formula	space group	system	experimental value	functional	remark	result
trigonal Ga6N4PAs	P3m1	Fe substituting for Ga (Fe_Ga) (site 5 of 6), 1 in 18	-	DFT-r2SCAN	-	substitution energy 0.95 eV
rhombohedral hafnium zirconium germanide HfZrGe2	R-3m	-	-	optB88-vdW	-	density of states within about 0.4 eV of the Fermi level 0.274 states/eV per atom
tetragonal scandium cobalt antimonide ScCo4Sb2	P4_2/mnm	-	-	HSEsol	-	calculated band gap 0.00 eV
tetragonal Ti2Ni intermetallic	I4/mmm	(101) slab, 14.2 Å film	-	DFT-PBEsol	-	work function 3.21 eV
monoclinic magnesium gold bismuth telluride MgAuBiTe3	P2_1/m	-	-	DFT-r2SCAN	without LO-TO splitting	top optical phonon 261 cm-1
orthorhombic perovskite barium titanate	-	S substituting for O (S_O) (next to 2 Ti), 1 in 24	undoped BaTiO3 (phase not stated): band gap 3.41 eV (polycrystal, thermal gap extrapolated to 0 K from high-temperature redox enthalpies, high-temperature equilibrium conductivity)	DFT-HSE06	-	calculated widest gap near the Fermi level 3.476 eV; calculated gap between filled and empty levels 3.476 eV
tetragonal Pd4Au3Sn intermetallic	I4/mmm	-	-	DFT-r2SCAN	-	volume 16.5 Å³/atom
tetragonal Ga4NAs2Sb	I-42m	-	-	DFT-r2SCAN	-	mean electron mass 0.05 m_e
tetragonal Sr2MnO3Cl(100) surface	P4/nmm	5.8 Å film	-	DFT-r2SCAN	-	surface energy 0.96 J/m2
triclinic MgGa2Se2Te2	P1	neutral Te vacancy (V_Te) (site 2 of 2), 35-atom cell, from the pure elements	-	DFT-HSE06	doubtful: it includes the strain energy of another functional's geometry	defect formation energy 2.37 eV
monoclinic Ge2SnF8	C2/m	two-dimensional structure, 1 layer	-	rVV10	-	ionization energy 7.39 eV
monoclinic Sr2Ag intermetallic	C2/m	K substituting for Sr (K_Sr) (3-fold site), 1 in 24	-	DFT-PBEsol	-	density of states within about 0.4 eV of the Fermi level 0.793 states/eV per atom